Calculated properties

| compound | space group | case | method | remark | result |
|---|---|---|---|---|---|
| monoclinic HfO2 | P21/c | interstitial C, net spin 0 μB at charge 0 and 1 μB at charge -1, in a metastable form at charge 0 | HISS | a lower electronic state was found; one charge is never the lowest (negative U); the host also self-traps holes; from an extrapolated curve; such barriers missed their lab check, and real ones can be far lower | classical capture barrier from the configuration-coordinate curves (hole capture at charge -1) 1.45 eV |
| 4H-CSi | - | Fe in an interstitial position, μ_tot(q = 0) = 2 μB, μ_tot(q = -1) = 1 μB | HSE06 | from an extrapolated curve; such barriers missed their lab check, and real ones can be far lower | classical capture barrier from the configuration-coordinate curves (electron capture at charge 0) 0.00 eV |
| GaN | - | pair made of Ge at the Ga position and H in an interstitial position, spin magnetic moments of 1 and 0 μB in charge states +1 and 0, respectively, metastable in charge state 0 | r2SCAN | one charge is never the lowest (negative U); the pair isn't bound at some charges; such barriers missed their lab check, and real ones can be far lower | classical capture barrier from the configuration-coordinate curves (electron capture at charge +1) 0.03 eV; Marcus capture barrier (electron capture at charge +1) 0.03 eV; classical capture barrier from the configuration-coordinate curves (hole capture at charge 0) 0.50 eV; Marcus capture barrier (hole capture at charge 0) 0.47 eV |
| α-quartz O2Si | - | pair made of H in an interstitial position and an O self-interstitial, spin magnetic moments of 1 and 0 μB in charge states 0 and -1, respectively, metastable in charge state -1 | HSE06 | such barriers missed their lab check, and real ones can be far lower | classical capture barrier from the configuration-coordinate curves (electron capture at charge 0) 0.78 eV; Marcus capture barrier (electron capture at charge 0) 0.99 eV; Marcus capture barrier (hole capture at charge -1) 0.11 eV |